DFT results

Task: estimate the PBEsol ΔSCF on r2SCAN geometries result for the Ga$_{As}$-O$_{As}$ associate in cubic gallium(III) arsenide (charge +1, atom: As with 4 Ga at 2.48 to 2.58 Å, 3.6 Å from the defect) (remark: such values missed their lab check; the ground state's spin is unsure; one k-point can split like atoms by about 0.3 eV; less sure, as charge may have moved towards the hole).
Answer: core-level As 3d binding-energy shift (relative to the perfect crystal) 0.26 eV

Q: What does r2SCAN ΔSCF give for Be$_{Al}$ in zincblende aluminium arsenide (charge -1, atom: As with 1 Be at 2.31 Å and 3 Al at 2.45 Å, 2.3 Å from the defect) (remark: such values missed their lab check; one k-point can split like atoms by about 0.3 eV)?
A: The core-level As 3d binding-energy shift (relative to the perfect crystal) is -0.57 eV, the initial-state part of the As 3d shift (relative to the perfect crystal) is -0.58 eV and the final-state (screening) part of the As 3d shift (relative to the perfect crystal) is 0.01 eV.